With r²SCAN on PBEsol geometries, we obtain for randomly placed Mo atoms on Ir sites in Ir (space group Fm-3m) (12.0 per 100 lattice sites) a DOS at E<sub>F</sub> of 0.79 states/(eV atom).